Computed values

Q: What does PET-OMat-S+D3(BJ) (machine-learned potential) give for BiSbSSe2 (space group Pm)?
A: The ΔHf is -0.4 eV/atom.

Q: What does MACE-MPA-0 (machine-learned potential) give for neutral V_Ti (site 1 of 3) in Ti5Mn4Co (space group P4/mmm) (40-atom simulation cell, with respect to the elemental phases)?
A: The E_f is 3.7 eV.

Q: What does GGA-PBEsol give for the (11-20) surface of BaSrPtGe (space group R3m) (6.6 Å film)?
A: The surface energy γ is 0.7 J/m2.

Q: What does r2SCAN meta-GGA give for RbCdInIBr5 (space group P1)?
A: The average electron effective mass is 0.63 m₀.

Task: estimate the HSE06 hybrid DFT result for a (1 0 0) slab of Na2UO4 (space group Pbam) (slab thickness = 11.4 Å).
Answer: mean NN distance 2.096 Å, film thickness t from the outermost nuclear positions 10.68 Å and shortest interatomic distance 1.863 Å

Task: estimate the r2SCAN meta-GGA result for Mg_In (site 3 of 5) in In5Ga2As2Sb5 (space group Cm) (on 1 of 15 sublattice sites).
Answer: a 7.698 Å, cell length b 4.443 Å, cell length c 25.79 Å, mean distance between the dopant and its 4 nearest neighbours 2.760 Å and relative change in mean atomic volume -0.393 %

Q: What does HSE06 hybrid DFT give for the (11-20) surface of HgBiAs (space group R3m) (10.0 Å film)?
A: The calculated energy gap is 0.8 eV.

Task: estimate the HSE06 hybrid DFT result for Au7Ag6 (space group R-3m).
Answer: DOS within ~0.4 eV of EF 0.231 states/eV per atom